Relaxed structures from a DFT study of these cases:
- Pt in place of one Ti atom 0.2 Å below the TiN(100) surface
- Pt in place of one Ti atom 2.2 Å below the TiN(100) surface
- Pt in place of one Ti atom 4.2 Å below the TiN(100) surface

They can include metastable forms, forms that only their symmetry keeps from distorting, and reference structures, such as a clean host or a free molecule. Many lattices were held, and may come from another functional. Learned potentials proposed many of the starting structures, and made any amorphous part.

A slab (48 N, 1 Pt and 47 Ti atoms), relaxed in rev-vdW-DF2 with the first 32 atoms held:
96
Lattice="8.4645 0 0 0 8.4645 0 0 0 24.1" pbc="T T F"
N 0 0 5.5
Ti 2.116 0 5.5
N 4.232 0 5.5
Ti 6.348 0 5.5
Ti 0 2.116 5.5
N 2.116 2.116 5.5
Ti 4.232 2.116 5.5
N 6.348 2.116 5.5
N 0 4.232 5.5
Ti 2.116 4.232 5.5
N 4.232 4.232 5.5
Ti 6.348 4.232 5.5
Ti 0 6.348 5.5
N 2.116 6.348 5.5
Ti 4.232 6.348 5.5
N 6.348 6.348 5.5
Ti 0 0 7.616
N 2.116 0 7.616
Ti 4.232 0 7.616
N 6.348 0 7.616
N 0 2.116 7.616
Ti 2.116 2.116 7.616
N 4.232 2.116 7.616
Ti 6.348 2.116 7.616
Ti 0 4.232 7.616
N 2.116 4.232 7.616
Ti 4.232 4.232 7.616
N 6.348 4.232 7.616
N 0 6.348 7.616
Ti 2.116 6.348 7.616
N 4.232 6.348 7.616
Ti 6.348 6.348 7.616
N 0 0 9.742
Ti 2.116 0.002 9.724
N 4.232 0 9.742
Ti 6.348 0.009 9.73
Ti 0.002 2.116 9.724
N 2.116 2.116 9.745
Ti 4.23 2.116 9.724
N 6.348 2.116 9.74
N 0 4.232 9.742
Ti 2.116 4.231 9.724
N 4.232 4.232 9.742
Ti 6.348 4.223 9.73
Ti 0.009 6.348 9.73
N 2.116 6.348 9.74
Ti 4.223 6.348 9.73
N 6.348 6.348 9.683
Ti 6.348 6.348 11.744
N 4.234 2.116 11.825
N 8.462 2.116 11.825
N 2.116 4.234 11.825
N 6.348 4.235 11.819
N 4.235 6.348 11.819
N 8.461 6.348 11.819
N 2.116 8.462 11.825
N 6.348 8.461 11.819
Ti 0.003 0.004 11.88
Ti 4.228 0.004 11.88
Ti 2.116 2.116 11.891
Ti 6.348 2.116 11.873
Ti 0.004 4.228 11.88
Ti 4.228 4.228 11.88
Ti 2.116 6.348 11.873
N 6.348 6.348 13.793
Ti 4.247 2.115 13.939
Ti 8.448 2.115 13.939
Ti 2.115 4.247 13.939
Ti 6.348 4.306 13.916
Ti 4.306 6.348 13.916
Ti 8.389 6.348 13.916
Ti 2.115 8.448 13.939
Ti 6.348 8.389 13.916
N 2.115 2.115 13.978
N 6.348 2.115 13.992
N 4.235 4.235 13.987
N 8.46 4.235 13.987
N 2.115 6.348 13.992
N 4.235 8.46 13.987
N 8.46 8.46 13.987
Ti 2.116 2.116 15.944
Ti 0.002 0.002 15.961
Ti 4.228 0.002 15.96
Ti 6.347 2.115 15.973
Ti 0.002 4.229 15.96
Ti 4.229 4.229 15.96
Ti 2.115 6.347 15.973
N 6.348 0.037 16.128
N 4.242 2.116 16.131
N 8.454 2.116 16.13
N 2.115 4.242 16.131
N 6.348 4.195 16.128
N 0.036 6.348 16.128
N 4.195 6.348 16.128
N 2.115 8.454 16.13
Pt 6.348 6.348 16.401

A slab (48 N, 1 Pt and 47 Ti atoms), relaxed in rev-vdW-DF2 with the first 32 atoms held:
96
Lattice="8.4645 0 0 0 8.4645 0 0 0 24.1" pbc="T T F"
N 0 0 5.5
Ti 2.116 0 5.5
N 4.232 0 5.5
Ti 6.348 0 5.5
Ti 0 2.116 5.5
N 2.116 2.116 5.5
Ti 4.232 2.116 5.5
N 6.348 2.116 5.5
N 0 4.232 5.5
Ti 2.116 4.232 5.5
N 4.232 4.232 5.5
Ti 6.348 4.232 5.5
Ti 0 6.348 5.5
N 2.116 6.348 5.5
Ti 4.232 6.348 5.5
N 6.348 6.348 5.5
Ti 0 0 7.616
N 2.116 0 7.616
Ti 4.232 0 7.616
N 6.348 0 7.616
N 0 2.116 7.616
Ti 2.116 2.116 7.616
N 4.232 2.116 7.616
Ti 6.348 2.116 7.616
Ti 0 4.232 7.616
N 2.116 4.232 7.616
Ti 4.232 4.232 7.616
N 6.348 4.232 7.616
N 0 6.348 7.616
Ti 2.116 6.348 7.616
N 4.232 6.348 7.616
Ti 6.348 6.348 7.616
N 0 0.004 9.744
N 4.232 0.002 9.737
Ti 0 2.116 9.74
N 2.118 2.116 9.737
Ti 4.232 2.116 9.691
N 6.347 2.116 9.737
N 0 4.229 9.744
Ti 2.11 4.238 9.725
N 4.232 4.231 9.737
Ti 6.355 4.238 9.725
Ti 0 6.348 9.742
N 2.12 6.348 9.744
Ti 4.232 6.348 9.74
N 6.345 6.348 9.744
Ti 2.11 8.459 9.725
Ti 6.355 8.458 9.725
N 2.117 0.001 11.819
N 6.348 0.001 11.819
N 0 2.116 11.826
N 4.232 2.116 11.769
N 2.117 4.232 11.819
N 6.348 4.232 11.819
N 0 6.348 11.814
N 4.232 6.349 11.826
Ti 0 0.013 11.878
Ti 4.232 0.044 11.865
Ti 2.16 2.116 11.865
Ti 6.305 2.116 11.865
Ti 0 4.219 11.878
Ti 4.232 4.189 11.865
Ti 2.13 6.348 11.878
Ti 6.335 6.348 11.878
Ti 2.134 0.018 13.925
Ti 6.331 0.018 13.925
Ti 0 2.116 13.91
Ti 2.134 4.214 13.925
Ti 6.331 4.214 13.925
Ti 0 6.349 13.897
Ti 4.232 6.349 13.91
N 0 0.004 13.981
N 2.032 2.116 13.956
N 6.433 2.116 13.956
N 0 4.229 13.981
N 4.232 4.317 13.956
N 2.12 6.348 13.981
N 6.345 6.348 13.981
N 4.232 8.38 13.956
Pt 4.233 2.116 14.667
Ti 0 4.252 15.947
Ti 2.097 6.348 15.947
Ti 6.368 6.348 15.947
Ti 0 8.445 15.947
Ti 2.081 2.116 16.026
Ti 6.385 2.116 16.026
Ti 4.232 4.268 16.026
Ti 4.232 8.429 16.026
N 0 2.116 16.117
N 2.114 4.234 16.12
N 6.351 4.234 16.121
N 0 6.348 16.121
N 4.232 6.349 16.117
N 2.114 8.462 16.121
N 6.351 8.463 16.121
N 4.232 2.116 16.691

A slab (48 N, 1 Pt and 47 Ti atoms), relaxed in rev-vdW-DF2 with the first 32 atoms held:
96
Lattice="8.4645 0 0 0 8.4645 0 0 0 24.1" pbc="T T F"
N 0 0 5.5
Ti 2.116 0 5.5
N 4.232 0 5.5
Ti 6.348 0 5.5
Ti 0 2.116 5.5
N 2.116 2.116 5.5
Ti 4.232 2.116 5.5
N 6.348 2.116 5.5
N 0 4.232 5.5
Ti 2.116 4.232 5.5
N 4.232 4.232 5.5
Ti 6.348 4.232 5.5
Ti 0 6.348 5.5
N 2.116 6.348 5.5
Ti 4.232 6.348 5.5
N 6.348 6.348 5.5
Ti 0 0 7.616
N 2.116 0 7.616
Ti 4.232 0 7.616
N 6.348 0 7.616
N 0 2.116 7.616
Ti 2.116 2.116 7.616
N 4.232 2.116 7.616
Ti 6.348 2.116 7.616
Ti 0 4.232 7.616
N 2.116 4.232 7.616
Ti 4.232 4.232 7.616
N 6.348 4.232 7.616
N 0 6.348 7.616
Ti 2.116 6.348 7.616
N 4.232 6.348 7.616
Ti 6.348 6.348 7.616
N 2.115 6.347 9.558
Ti 2.116 0.019 9.722
Ti 0.006 2.116 9.739
Ti 4.226 2.116 9.739
Ti 2.116 4.214 9.723
Ti 6.348 4.238 9.739
Ti 4.251 6.348 9.722
Ti 8.446 6.348 9.723
Ti 6.348 8.459 9.739
N 2.116 2.116 9.756
N 6.348 2.116 9.751
N 0.003 4.235 9.76
N 4.229 4.235 9.76
N 6.348 6.348 9.756
N 0.003 8.462 9.76
N 4.229 8.461 9.76
Pt 2.119 6.354 11.684
N 0.007 2.116 11.836
N 4.225 2.116 11.836
N 6.348 4.239 11.836
N 6.348 8.457 11.836
Ti 4.247 0.014 11.907
Ti 8.45 0.015 11.908
N 2.116 0.065 11.877
Ti 2.116 2.117 11.897
Ti 6.349 2.116 11.899
N 2.116 4.171 11.878
Ti 4.247 4.218 11.908
Ti 8.45 4.218 11.908
N 4.296 6.347 11.877
Ti 6.349 6.348 11.897
N 8.402 6.347 11.878
Ti 0.027 2.115 13.947
Ti 4.205 2.115 13.946
Ti 6.348 4.259 13.947
Ti 6.348 8.437 13.946
N 2.116 2.115 14.006
N 6.348 2.116 14.009
N 0.002 4.233 14.016
Ti 2.116 4.242 13.968
N 4.23 4.234 14.016
Ti 0.01 6.348 13.968
Ti 4.221 6.348 13.967
N 6.348 6.348 14.006
N 0.002 8.462 14.015
Ti 2.116 8.452 13.967
N 4.23 8.462 14.015
N 2.115 6.347 14.277
Ti 4.239 0.006 15.993
Ti 8.457 0.006 15.993
Ti 2.116 2.115 15.988
Ti 6.348 2.116 15.971
Ti 4.239 4.224 15.993
Ti 8.457 4.224 15.993
Ti 6.348 6.348 15.988
N 0 2.115 16.148
N 4.232 2.115 16.148
N 6.348 4.232 16.148
N 6.348 8.464 16.148
N 2.116 0.002 16.182
N 2.116 4.228 16.182
Ti 2.116 6.348 16.167
N 4.235 6.348 16.182
N 8.461 6.348 16.182
